We ran MACE-MPA-0+D3(BJ) (machine-learned potential) on BeS₄Zn₃ (No. 115) and found that its enthalpy of formation is -0.92 eV atom⁻¹.
When CuBiOTe (P4/nmm) (+1.5% uniaxial strain along [100]) is calculated with PET-MAD-S 1.6 (machine-learned potential), the ΔE vs. the undeformed cell is 1.250 meV/atom and the uniaxial tensile stress (negative in compression) is 1.349 GPa.
When B20 PtAl (P213) (+1.6% biaxial strain in the (111) plane, other dimensions held) is calculated with DFT-r2SCAN, the lowest zone-center optical phonon frequency (negative if imaginary) is 88.20 1/cm.
We ran DFT-HSE06 on CaCu₄La (No. 44) and found that its volume is 20.0 A^3/atom.